Computed values

Crystal; Space group; Method; Result
Al8ScV4; #139; r2SCAN meta-GGA; "occupation n_3d per Sc atom 1.8; occupied Sc 3d band centre relative to EF -1.53 eV; occupation n_3d per V atom 4.0; occupied V 3d band centre relative to EF -1.44 eV; occupation n_3p per Al atom 2.3; occupied Al 3p band centre relative to EF -3.07 eV"
AsBa2PZn; #59; r2SCAN+rVV10; "principal EFG component Vzz at the P site 4.88 ×10²¹ V/m²; EFG asymmetry parameter η at the P site 0.02"
La4FeIn; Immm; r2SCAN meta-GGA; "mean Bader charge on lanthanum atoms 0.78 e; mean Bader charge on iron atoms -1.30 e; mean Bader charge on indium atoms -1.82 e"
D019 Fe3Ge; P63/mmc; r2SCAN meta-GGA; "G 55.7 GPa; E 148 GPa; Poisson ratio 0.33; crystallographic density Dx 8.13 g/cm³; bulk modulus B 140 GPa; universal anisotropy index A^U 0.91"